Computed values

PtCo2FeN [P4/mmm], H_i[0] defect, supercell of 30 atoms / WC / average DOS within approximately ±0.4 eV of the Fermi level: 0.888 states/eV per atom / near-EF spin polarization: -61.83 % / total magnetization of the cell: 36.08 Bohr magnetons / largest atomic spin magnetic moment: 2.702 Bohr magnetons
InZr6Hf [P4/mmm], V_Zr[0] defect (next to 4 Hf and 8 Zr), supercell of 32 atoms / HSE12 / average DOS within approximately ±0.4 eV of the Fermi level: 0.808 states/eV per atom
ScY3La12 [P4/mmm] / LDA / average DOS within approximately ±0.4 eV of the Fermi level: 1.449 states/eV per atom
GaInFe16 [C2/m] / HISS / average DOS within approximately ±0.4 eV of the Fermi level: 0.272 states/eV per atom / near-EF spin polarization: -31.85 % / largest atomic spin magnetic moment: 3.027 Bohr magnetons
In4HfMg3 [C2/m], Zn_In defect, 1/16 substitution / vdW-DF-cx / average DOS within approximately ±0.4 eV of the Fermi level: 0.449 states/eV per atom
Cu7Al6 [R-3m], Pd substituting for Cu (12-fold site), 1 in 28 / SOGGA (remark: doubtful) / average DOS within approximately ±0.4 eV of the Fermi level: 0.305 states/eV per atom
Mo15Sr [R-3m], dopants far apart / LDA / average DOS within approximately ±0.4 eV of the Fermi level: 0.676 states/eV per atom
La2Ir2Cu [C2/m], Hf substituting for La, 1 in 12 / HSE12s / average DOS within approximately ±0.4 eV of the Fermi level: 0.477 states/eV per atom
MoNb2Se2Te4 [P3m1], S_Te defect (site 3 of 4), 1/16 substitution / optB88-vdW (remark: doubtful: the cells may differ in a second way, such as a distortion that only some of them made, so their differences needn't come from the stated change) / average DOS within approximately ±0.4 eV of the Fermi level: 0.606 states/eV per atom
Pd2Pt9Sb [P4/mmm], Pd_Pt[0] defect (site 4 of 4), supercell of 24 atoms / HSE06 / average DOS within approximately ±0.4 eV of the Fermi level: 0.859 states/eV per atom
Mn7YO12 [Im-3] / PBEsol (remark: not the ground state) / average DOS within approximately ±0.4 eV of the Fermi level: 0.524 states/eV per atom / near-EF spin polarization: -29.14 % / largest atomic spin magnetic moment: 3.390 Bohr magnetons
Ti4C3Bi [P63/mmc] / PBEsol / average DOS within approximately ±0.4 eV of the Fermi level: 0.469 states/eV per atom / shear modulus (VRH average): 96.61 GPa / polycrystalline Young's modulus (Hill): 244.2 GPa / C11: 348.3 GPa / C12: 114.6 GPa / C13: 90.14 GPa
Al3Cu2 [P-3m1], Rh_Al defect (6-fold site), 1/18 substitution / HSE12s / average DOS within approximately ±0.4 eV of the Fermi level: 0.218 states/eV per atom
Al2La3I2 [P-1], Al_I[0] defect (next to 5 La), supercell of 28 atoms / OFR2 / average DOS within approximately ±0.4 eV of the Fermi level: 0.751 states/eV per atom
Sn8Cu5Au3 [P-3m1] / HSE06 / average DOS within approximately ±0.4 eV of the Fermi level: 0.290 states/eV per atom
Ga3In5Te8 [I4/mmm], V_In[0] defect (site 1 of 2), supercell of 32 atoms / LDA / average DOS within approximately ±0.4 eV of the Fermi level: 0.399 states/eV per atom
Zn2Pd9W [P4/mmm] / r2SCAN / average DOS within approximately ±0.4 eV of the Fermi level: 0.646 states/eV per atom
Nb8V [I4/mmm] / r²SCAN+SOC / average DOS within approximately ±0.4 eV of the Fermi level: 1.396 states/eV per atom
MnVTa [Imma], v_Mn[0] defect, supercell of 36 atoms / r²SCAN+rVV10 (remark: doubtful: the cells may be in different spin or electronic states, so their differences needn't come from the stated change) / average DOS within approximately ±0.4 eV of the Fermi level: 0.878 states/eV per atom
Pt3Ge2 [Cmcm] / optPBE-vdW / average DOS within approximately ±0.4 eV of the Fermi level: 0.399 states/eV per atom
Ga2Y4O [P21/m] / PBEsol / average DOS within approximately ±0.4 eV of the Fermi level: 0.628 states/eV per atom
Zr3Hf3CN3 [P1] / optB88-vdW / average DOS within approximately ±0.4 eV of the Fermi level: 0.562 states/eV per atom
Ti4ZrN2 [R-3m], Zr_Ti[0] defect (site 1 of 2), supercell of 28 atoms / HSE06 / average DOS within approximately ±0.4 eV of the Fermi level: 0.637 states/eV per atom
MoW4 [I4/m], Pb_Mo defect, 1/5 substitution / rev-vdW-DF2 / average DOS within approximately ±0.4 eV of the Fermi level: 0.490 states/eV per atom